| formula | symmetry | case | functional | remark | result |
|---|---|---|---|---|---|
| ordered In0.5Ga0.5S | No. 160 | uniaxial [0001] strain of +0.5% | LDA | - | strain energy 0.073 meV per atom; tension-positive uniaxial stress 0.167 GPa |
| Mn2Ge | P63/mmc | +1% biaxial strain in the (0001) plane, other dimensions held | PBEsol | - | lowest q = 0 optical phonon frequency ν_opt (minus sign if imaginary) 39.36 1/cm |
| MgNiO2 | No. 141 | - | PBEsol | not the ground state; without LO-TO splitting | top zone-centre optical mode 483 1/cm |
| MgBe2P2 | P-3m1 | - | r2SCAN | without LO-TO splitting | top zone-centre optical mode 531 1/cm |
| Ag2CuSr | No. 160 | - | PBEsol | - | stiffness matrix element C13 26.79 GPa; stiffness matrix element C33 60.08 GPa; stiffness matrix element C44 16.27 GPa; Drude ħω_p (rms average over x, y and z) 5.440 eV; ab-plane unscreened plasma frequency 5.986 eV; c-axis Drude plasma frequency 4.139 eV |
| IrSnTe | P21/c | -4.5% biaxial strain in the (001) plane | PET-OMat-S (machine-learned potential) | - | strain energy 72.75 meV per atom; mean biaxial stress (tension positive) -11.59 GPa |
| CdHg4MgTe6 | No. 156 | +1.5% (0001) biaxial strain | HSE06 | - | computed E_g (direct) 0.355 eV; strain energy 3.700 meV per atom; mean biaxial stress (tension positive) 1.211 GPa |
| HI2Rb | No. 140 | - | r2SCAN | without LO-TO splitting | top zone-centre optical mode 756 1/cm |
| ordered Si0.5Ge0.5O2 | No. 20 | - | PET-OMAD-S (machine-learned potential) | - | incompressibility 17 GPa |
| PdPtRuTa | No. 47 | - | PBEsol | doubtful: differences from other cells or methods may come from unequal k-meshes, smearings or other settings; without LO-TO splitting | top zone-centre optical mode 224 1/cm |
| NaLiBe2Sb2 | P-3m1 | - | PBEsol | doubtful | length of lattice vector c 7.877 Å |
| Be2S3Te2Zn3 | No. 160 | - | PBEsol | - | formation energy from the elements -0.60 eV atom⁻¹ |
| MgS6V2 | No. 12 | -3% (001) biaxial strain | r2SCAN | doubtful | mean high-frequency relative permittivity 9.538; polarization-averaged long-wavelength refractive index 3.088 |
| AtKO3 | No. 161 | - | TASK | - | computed band gap E_g 2.68 eV |
| CuO4Sr2 | No. 139 | - | PBEsol | - | lowest q = 0 optical phonon frequency ν_opt (minus sign if imaginary) 121.8 1/cm |
| In2MgO4 | No. 63 | - | HSE06 | - | computed band gap E_g 3.00 eV |
| HfO3Sn | No. 160 | - | r2SCAN | - | harmonic average of the effective mass of holes over crystal directions 0.968 m_0 |
| Ga3AlP2Sb2 | P3m1 | +2% uniaxial strain along [11-20] | PBEsol | - | density of electronic states g(E) within roughly 0.2 eV on either side of the Fermi level 0.054 states/eV per atom; strain energy 2.691 meV per atom; tension-positive uniaxial stress 1.759 GPa |
| RbScZnCl6 | P312 | - | r2SCAN+rVV10 | - | mean atomic volume 28.5 A^3/atom |
| NbTi2 | No. 139 | - | WC | - | mean atomic volume 16.9 A^3/atom |
| NaYO2 | P63/mmc | +2% uniaxial strain along [11-20] | DSH | - | computed band gap E_g 7.01 eV |
| RbPtF6 | R-3m | - | SevenNet-l3i5 (machine-learned potential) | - | arithmetic mean of the Voigt and Reuss shear moduli 4.80 GPa; Young's modulus (Voigt–Reuss–Hill average) 12.88 GPa; Poisson's ratio (Hill) 0.342; longitudinal acoustic velocity (polycrystalline average) 2.039 km/s; transverse elastic wave velocity in the polycrystal 0.999 km/s; Θ_D (elastic) 129.8 K |
| HfRu3Zr2 | No. 123 | - | HSEsol | - | mean atomic volume 16.7 A^3/atom |
| Al2BGa4P7 | No. 160 | - | PBEsol | - | mean atomic volume 19.0 A^3/atom |